Task: estimate the GGA-PBEsol result for an As-on-Si substitution (site 2 of 4) in TiNi<sub>3</sub>Si<sub>8</sub> (C2/m) (1 in every 24 substituted).
Answer: substitution energy 0.8 eV

Task: estimate the optB88-vdW result for Ta substituting for Zr (next to 4 Hf, 4 Zn and 4 Zr) in HfZr4Zn3 (P4/mmm) (1 in 16) (remark: doubtful: it includes the strain energy of another functional's geometry).
Answer: substitution energy 0.5 eV

Q: What does SevenNet-0 (machine-learned potential) give for a Ga-on-Sn substitution in SnGe<sub>3</sub> (I-42d) (1 in every 8 substituted)?
A: The substitution energy is -0.1 eV.

Q: What does HSE give for Br substituting for Te in Ag3SiTe4 (I-42m) (1 in 16) (remark: doubtful: it includes the strain energy of another functional's geometry)?
A: The substitution energy is -1.0 eV.

Task: estimate the r²SCAN result for Fe substituting for Zr in ZrSe3 (P21/m) (1 in 8) (remark: doubtful: it includes the strain energy of another functional's geometry).
Answer: substitution energy 4.9 eV

Task: estimate the r2SCAN+D4 result for a N-on-S substitution (site 2 of 5) in CdZn<sub>7</sub>S<sub>5</sub>Se<sub>3</sub> (P3m1) (1 in every 15 substituted).
Answer: substitution energy 3.8 eV

Q: What does optB88-vdW give for Ta substituting for Ti in MgTiPd (P4/nmm) (1 in 8) (remark: doubtful: it includes the strain energy of another functional's geometry)?
A: The substitution energy is 0.4 eV.

Task: estimate the MS-PBEl result for a Pt-on-Fe substitution in ZrFeCo<sub>4</sub> (F-43m) (1 in every 4 substituted) (remark: doubtful: it includes the strain energy of another functional's geometry).
Answer: substitution energy -1.1 eV

Task: estimate the BEEF-vdW result for a C-on-N substitution in U<sub>2</sub>N<sub>2</sub>Te (I4/mmm) (1 in every 10 substituted) (remark: doubtful: it includes the strain energy of another functional's geometry).
Answer: substitution energy 2.5 eV

Q: What does LDA give for a Ge-on-vanadium substitution in L12 VCo<sub>3</sub> (1 in every 8 substituted)?
A: The substitution energy is 0.3 eV.

Task: estimate the WC result for a Bi-on-Ru substitution in marcasite-type ruthenium dinitride (1 in every 8 substituted) (remark: doubtful: it includes the strain energy of another functional's geometry).
Answer: substitution energy 3.1 eV

Q: What does HSE give for a Ti-on-Hf substitution in Hf<sub>4</sub>Co<sub>7</sub>Ge<sub>6</sub> (Im-3m) (1 in every 8 substituted)?
A: The substitution energy is 0.4 eV.